GGA-PBEsol predicts that fluorite-type cobalt disilicide ((001) biaxial strain, ε∥ = +2%, ε⊥ = 0) has a calculated Eg of 0.00 eV.
HSE06 hybrid DFT predicts that W4CuAl3 [P3m1] has a calculated Eg of 0.00 eV.
r2SCAN meta-GGA gives CClO2Pb [C2/m] ((010) biaxial strain, ε∥ = +2%, ε⊥ = 0) a calculated Eg of 3.35 eV.
HSE06 hybrid DFT predicts that Ca2Cu4S3Se [Cm] has a calculated Eg of 2.18 eV.
PBE0-1/3 predicts that LaLiSe2 [R-3m] has a calculated Eg of 3.61 eV.
PBE0 predicts that Mg4Si3GeN8 [P1] (-1.2% uniaxial strain along [010]) has a calculated Eg of 5.95 eV.
HSE06 hybrid DFT gives YFeSi [P4/nmm] a calculated Eg of 0.00 eV.
HISS gives Ti3Mo3Si4 [Amm2] a calculated Eg of 0.00 eV.